DFT results

Crystal & System & Theory & Remark & d_min(I–Ru), adsorbate I to surface Ru [angstrom] & Iodine–silicon bond length in the adsorbate [angstrom] & Silicon–hydrogen bond length in the adsorbate [angstrom] \\
\hline
SiH2I2 adsorbed on Ru/Si-terminated CsCl-type RuSi(110) precovered with 16.5 Ru per nm² & 0.97 nm² cell & rev-vdW-DF2 & the program warned about an electronic state; an adsorbed state may be short-lived; it may split as it lands & 2.67 & 2.51 & 1.49 \\